CuAu-ordered Ga₂SbAs (P4̄m2) by G0W0@r²SCAN (with r²SCAN's spin-orbit coupling added) => computed direct bandgap E_g,dir (G0W0 with SOC) 0.51 eV, computed G₀W₀+SOC gap difference E_g(direct) − E_g(fundamental) 0.00 eV
Zn₄TeS₃ (P4̄3m) by r²SCAN+rVV10 => computed band gap E_g 1.69 eV
lithium aluminum disulfide (I4̄2d) by r²SCAN => Debye average elastic wave velocity (v_m) 3.81 km/s, max. P-wave velocity V_P over all directions 6.88 km/s, minimum acoustic velocity v_min over all propagation directions 2.54 km/s, acoustic impedance Z (polycrystal) 13.0 MRayl, amorphous limit of the lattice thermal conductivity at room temperature from the Cahill model 0.88 W/m-K
LiY₂Ti₂O₅S₂ (Immm) by r²SCAN => pressure coefficient dν/dP of the highest optical mode at Γ 7.22 cm⁻¹ per GPa, −∂ln ω/∂ln V of the highest-frequency phonon at Γ 1.69, pressure derivative of the highest Raman-active phonon frequency 7.46 cm⁻¹ per GPa, minimum Grüneisen parameter of zone-center modes above 50 cm⁻¹ -4.79, hydrostatic bulk modulus 136 GPa, maximum zone-center phonon frequency without the nonanalytic correction 579 cm^-1
LuMn₆AlGe₅ (P6̄m2) by r²SCAN => bulk modulus B 88 GPa
BaZnMoF7 (P21/c) by r²SCAN (remark: the magnetic order is undecided) => maximum local magnetic moment 1.67 μ_B, magnetization 0.00 T, energetic preference for ferromagnetism over the lowest-lying alternative ordering -1 meV per magnetic atom
Mg₅SeS₄ (I4/mmm) by r²SCAN, of the electrons alone, at long wavelengths => optical refractive index 2.249, birefringence magnitude 0.004
Nb₂Fe₃Al(112̄0) (P6₃/mmc) by r²SCAN => surface formation energy 2.49 J m-2
BaYCuS3 (Cmcm) by r²SCANh, of the electrons alone, at long wavelengths => birefringence magnitude 0.142, optical refractive index 2.382
Ir₁₁Zn₆B₅ (Pmm2) by r²SCAN => absorption length at 30.4 nm (TDDFT) 12.6 nm, absorption length at 58.4 nm (TDDFT) 5.9 nm, reflectance at a wavelength of 30.4 nm from time-dependent density functional theory 1.99 %, reflectance at a wavelength of 58.4 nm from time-dependent density functional theory 21.3 %
NbI₃Cl(311̄) (C2/m) by r²SCAN+rVV10 => surface formation energy 0.15 J m-2
Ni₃AlO₆ (P2₁/m), double counting: fixed, bands: r2scan, kelvin: 600, wavelength: 5000 by r²SCAN+DMFT at 600 K with no U on the anions and a fixed double counting, paramagnetic, from the conductivity under 0.5 eV (remark: as a metal, which may be false) => DMFT plasma frequency from the optical conductivity below 0.5 eV 1.34 eV
Hf₂CuGe₄(151) (Cmcm) by r²SCAN+rVV10 => surface formation energy 1.74 J m-2
CuAgZn2 (Fm-3m) by r²SCAN => volume per atom 14.0 Å³/atom
BaOsSi (P4/nmm) by r²SCAN => CIELAB a* − b* 13.7
Al4V2O9 (P-3c1) by Meep, on r²SCAN+U with the gap of HSE06 => extinction ratio of the wire-grid polariser at a wavelength of 193 nm 6.3 dB, 193 nm transmittance as a wire-grid polarizer 67 %
Li2CuCoO4 (Imma), (103) surface by r²SCAN (remark: may be polar) => surface formation energy 1.57 J m-2
Lu₆Te₂S(100) (P2₁/c) by r²SCAN => workfunction 3.15 eV
Ga2SiTe (I-42d) by HSEsol, of the electrons alone, at long wavelengths => birefringence magnitude 0.030, optical refractive index 3.402
Sb₂AsS₂ (C2/m) by r²SCAN with independent particles and HSE06's gap, where absorption reaches 1 per μm (remark: by direct transitions alone, 0.28 eV above the indirect gap) => photon energy at which the absorption coefficient reaches 1 μm⁻¹ 0.65 eV
CuBe₂GaS₄ (I4̄2m) by HSE => net magnetization 0.00 μB/atom
freieslebenite AgPbSbS₃ by HSE06 with spin-orbit coupling => computed band gap E_g 1.54 eV [observed: band gap = 1.5 eV (freieslebenite)]
Bi₂In₂Se₅ (R3m) by r²SCAN+rVV10 => net magnetization 0.00 μB/atom
YMg₂Pd₅(114) (I4/mmm) by r²SCAN => surface formation energy 1.31 J m-2
V₂MoMnB₄ (Pmm2) by r²SCAN => G 218 GPa, Young's modulus E 514 GPa
LaAgSe₂ (P2₁/c) by r²SCAN => bulk modulus B 58 GPa
Cu2Mg(PO4)2 (P1) by Boltzmann equation in r²SCAN+U => wave-like tunneling fraction of the lattice thermal conductivity at room temperature from the Boltzmann transport equation with r2SCAN+U 4.58 %, average phonon linewidth-to-frequency ratio at room temperature from the Boltzmann transport equation with r2SCAN+U 1.78 %
MgHgTe₂ (R3m) by r²SCANh (remark: without LO-TO splitting) => highest-frequency Γ mode without LO–TO splitting 244 cm^-1
CoCu₃Al₄(001) (P4/mmm) by r²SCAN => surface formation energy 1.44 J m-2
geikielite (magnesium metatitanate), temperature: 300, grain: 20 by GGA-PBEsol => phonon thermal conductivity κ_ph in the best heat-conducting direction at room temperature (Boltzmann transport, PBEsol functional) 11.29 W/m-K, average κ_L at room temperature without isotope scattering (PBEsol, phonon BTE) 11.04 W/m-K, relative contribution of four-phonon processes to the scattering of heat-carrying modes at room temperature, from the Boltzmann transport equation with the PBEsol functional 5.0 %, phonon mean free path at 50% cumulative lattice thermal conductivity at room temperature (BTE, PBEsol) 43.7 nm, lattice thermal conductivity along the a axis at room temperature from the Boltzmann transport equation with the PBEsol functional 11.29 W/m-K, κ_L along b at room temperature (BTE, PBEsol) 11.29 W/m-K [observed: thermal conductivity = 6.7 W/(m K) (ceramic, 298 K, 1.7% porosity)]
anti-K2NiF4-type Ca₄Bi₂O by r²SCAN+rVV10 => E_form -1.76 eV per atom
WMn3B4 (Pmm2) by r²SCAN => E_form -0.44 eV per atom